DFT results

## the gas-phase ligand exchange Al(CH3)2Cl + SiH2I2 → Al(CH3)ClI + SiH2ICH3
transition-state theory with Eckart tunneling on ωB97M-V//ωB97X-D3(BJ) results
remark: not checked against measurements
log10 of the rate constant in cm³ molecule⁻¹ s⁻¹ (100 °C, high-pressure limit): -28.0
log10 of the rate constant in cm³ molecule⁻¹ s⁻¹ (200 °C, high-pressure limit): -25.4
log10 of the rate constant in cm³ molecule⁻¹ s⁻¹ (300 °C, high-pressure limit): -23.7
log10 of the rate constant in cm³ molecule⁻¹ s⁻¹ (400 °C, high-pressure limit): -22.4

## exchange reaction In(CH$_3$)$_3$(g) + SnCl$_4$(g) → In(CH$_3$)$_2$Cl(g) + Sn(CH$_3$)Cl$_3$(g)
transition-state theory with Eckart tunneling on PBE0-D3(BJ)//ωB97X-D3(BJ) results
remark: not checked against measurements
log10 of the rate constant in cm³ molecule⁻¹ s⁻¹ (100 °C, high-pressure limit): -17.1
log10 of the rate constant in cm³ molecule⁻¹ s⁻¹ (200 °C, high-pressure limit): -16.7
log10 of the rate constant in cm³ molecule⁻¹ s⁻¹ (300 °C, high-pressure limit): -16.5
log10 of the rate constant in cm³ molecule⁻¹ s⁻¹ (400 °C, high-pressure limit): -16.2

## protolytic elimination of HF from RuF₅ + HI to form RuF₄I in the gas phase
transition-state theory with Eckart tunneling on ωB97M-V//ωB97X-D3(BJ) results
remark: this method missed its lab check on rates; in ωB97M-V at 300 °C it's limited by collisions, so only an upper bound; overstated, as the saddle lies below the reactants
log10 of the rate constant in cm³ molecule⁻¹ s⁻¹ (100 °C, high-pressure limit): -9.6
log10 of the rate constant in cm³ molecule⁻¹ s⁻¹ (200 °C, high-pressure limit): -9.6
log10 of the rate constant in cm³ molecule⁻¹ s⁻¹ (300 °C, high-pressure limit): -9.6
log10 of the rate constant in cm³ molecule⁻¹ s⁻¹ (400 °C, high-pressure limit): -9.8

## gas-phase abstraction Al(CH3CH(CH3)O)(CH3)2 + CF3 → Al(CH3CH(CH3)O)(CH2)(CH3) + CHF3
transition-state theory with Eckart tunneling on ωB97M-V//ωB97X-D3(BJ) results
log10 of the rate constant in cm³ molecule⁻¹ s⁻¹ (100 °C, high-pressure limit): -18.8
log10 of the rate constant in cm³ molecule⁻¹ s⁻¹ (200 °C, high-pressure limit): -18.2
log10 of the rate constant in cm³ molecule⁻¹ s⁻¹ (300 °C, high-pressure limit): -17.7
log10 of the rate constant in cm³ molecule⁻¹ s⁻¹ (400 °C, high-pressure limit): -17.3